{"formula": "D03 Fe3Ga", "sg": "Fm-3m, no. 225", "case": "substitutional Hg on the Ga site, 25% Hg doping", "xc": "HISS", "remark": "doubtful: the average over energy may be far from the value at the Fermi level itself, and can even change the other way", "average DOS within approximately ±0.4 eV of the Fermi level [states/eV per atom]": 0.342, "spin polarisation in the vicinity of the Fermi level [%]": -30.92}
{"formula": "As1 Ga2 N1", "sg": "Pm, no. 6", "case": "neutral As-on-N antisite defect (site 2 of 3), calculated in a cell of 24 atoms", "xc": "DFT (LDA)", "average DOS within approximately ±0.4 eV of the Fermi level [states/eV per atom]": 0.087}